First-principles data

- CsNa2SbSe4 [I-42m, No. 121]: DFT (r2SCAN) unit cell dimension a 7.694 Å, unit-cell parameter c 9.174 Å
- Cu2AlBS4(100) slab [I-4, No. 82], 7.6 Å film: DFT (PBEsol) γ_surf 1.2 J m-2
- silicon dioxide [Ibam, No. 72], substitutional gallium on the silicon site (GaSi) (site 1 of 2), 1 in 18: DFT (r2SCAN) unit cell dimension a 4.863 Å, lattice constant b 10.85 Å, unit-cell parameter c 8.942 Å, ⟨dNN⟩ (dopant site, 4-fold coordination) 1.800 Å, change in cell volume per atom 1.224 %
- In2GaP3 [P21]: hybrid DFT (HSE06) calculated widest gap in the density of states around EF 1.752 eV, calculated energy gap between occupied and unoccupied states 1.752 eV
- SnAu(110) slab [Pm-3m, No. 221], 7.4 Å film: DFT (PBEsol) γ_surf 0.5 J m-2
- IrRhZnSn, (110) film, about 9 Å thick, with Co for the outermost Ir: v2-sregTM work function φ 4.8 eV
- Al2BiSbO8 [Cmmm, No. 65], neutral vacant aluminum site (VAl), 24-atom cell: PBEsol+SOC total spin moment ms of the cell 2.957 μ_B, max. atomic spin moment ms 0.482 μ_B, maximum absolute local orbital moment 0.003 μ_B
- Ta4V3Rh [P4/mmm, No. 123], substitutional iron on the vanadium site (Fe_V) (site 3 of 3), 1 in 12: DFT (r2SCAN) unit cell dimension a 4.436 Å, unit-cell parameter c 6.292 Å, ⟨dNN⟩ (dopant site, 8-fold coordination) 2.685 Å, change in cell volume per atom -0.714 %
- alpha-sodium monouranate(100) slab, 8.5 Å film: DFT (r2SCAN) IP 6.0 eV
- CaRuCoSi2 [I-4m2]: PET-OMat-S (machine-learned potential) (remark: without LO-TO splitting) highest-frequency Γ mode without LO–TO splitting 421 1/cm
- LiW15 [R-3m, No. 166], far pair: DFT (PBEsol) (remark: doubtful) pair interaction energy (negative = attractive) 0.162 eV
- Ca2MnO4, (010) film, about 14 Å thick (on the ordered crystal's own axes): DFT (r2SCAN) electron affinity 2.8 eV
- ScZrSnC [P-6m2, No. 187]: DFT (PBEsol) (remark: without LO-TO splitting) highest-frequency Γ mode without LO–TO splitting 535 1/cm
- TiGe2O6 [C222]: DFT-LDA (remark: doubtful) orientationally averaged effective hole mass (harmonic average) 2.866 m_e
- In4Al2P3As3 [R3], neutral P vacancy, 24-atom cell: DFT (r2SCAN) average outward movement of the atoms coordinating the defect site -0.105 Å, largest host-atom relaxation distance 0.721 Å
- 2H-molybdenum(IV) sulfide [P63/mmc, No. 194]: MS-B86bl calculated widest gap in the density of states around EF 1.095 eV, calculated energy gap between occupied and unoccupied states 1.095 eV
- YNbSi(100) slab [I4/mmm, No. 139], 5.9 Å film: PBEsol+DMFT calculated band gap 0.0 eV
- Co2NiAl5 [I4mm, No. 107]: hybrid DFT (HSE06) (remark: doubtful: it includes the strain energy of another functional's geometry) heat of formation -0.3 eV per atom
- Ca5GaGe2 [I4/mcm, No. 140], substitutional indium on the germanium site (InGe), 1 in 8: optPBE-vdW (remark: doubtful: it includes the strain energy of another functional's geometry) substitution energy 1.0 eV
- ordered MoS0.5Te1.5 [P3m1, No. 156], neutral interstitial oxygen (O_i), 36-atom cell, from the pure elements: DFT (r2SCAN) (remark: doubtful: it includes the strain energy of another functional's geometry) defect formation energy 1.2 eV
- Ga6N2P3As [P3m1, No. 156], neutral vacant nitrogen site (VN) (site 1 of 2), 36-atom cell, from the pure elements: TM (remark: doubtful: it includes the strain energy of another functional's geometry) defect formation energy 1.2 eV
- MgS2 [R-3m], (11-20) surface, 3.9 Å film: HSE06@PBE IP 6.3 eV
- LaPdAgSn2 [P4/nmm], (100) surface, 4.6 Å film: rMS-RPBEl electronic density of states near the Fermi level (within about 0.2 eV) 0.716 states/eV per atom
- W4B3(110) slab [C2/m, No. 12], 11.8 Å film: WC (remark: doubtful: it includes the strain energy of another functional's geometry) γ_surf 4.0 J m-2
- Y3Sc3RhPb2 [P-62m, No. 189]: DFT (r2SCAN) volume 26 Å³/atom
- Zn2Cr3AlSe8 [R-3m, No. 166], neutral interstitial chromium (Cr_i), 28-atom cell: DFT (PBEsol) (remark: doubtful: the moment doesn't fit the electron count, so bands are partly filled on this k-mesh) total spin moment ms of the cell 22.59 μ_B, max. atomic spin moment ms 3.627 μ_B
- Nb2CrMn [P4/mmm, No. 123]: DFT (r2SCAN) electronic density of states near the Fermi level (within about 0.4 eV) 0.690 states/eV per atom
- OsAl [Pm-3m], (110) surface, 10.6 Å film: optB88-vdW work function φ 5.1 eV
- Hf4CuZn(101) slab [P4/mcc, No. 124], 5.9 Å film: hybrid DFT (HSE06) electronic density of states near the Fermi level (within about 0.2 eV) 0.927 states/eV per atom
- La4CoSb2 [Cmmm, No. 65]: HISS+SOC volume 30 Å³/atom
- BaNiO3 [P63mc], Ga substituting for Ni, 1 in 6: DFT (PBEsol) unit cell dimension a 5.591 Å, unit-cell parameter c 4.829 Å, ⟨dNN⟩ (dopant site, 6-fold coordination) 1.993 Å, change in cell volume per atom 0.936 %
- CuAgIn2Te4 [Pm, No. 6]: DFT (r2SCAN) ρ_calc 5.893 g/cm^3, average nearest-neighbor distance 2.684 Å, mean Cu–neighbor distance (4 nearest neighbors) 2.604 Å, mean Ag–neighbor distance (4 nearest neighbors) 2.777 Å